{"compound": "an isolated pair of neutral Cr and Ba atoms", "system": "lowest electronic state found, head-on collision, by centre-of-mass energy", "method": "scalar-relativistic r2SCAN", "remark": "not checked against measurements", "internuclear separation at closest approach for E = 1000 eV [Å]": 0.617, "internuclear separation at closest approach for E = 3000 eV [Å]": 0.4419}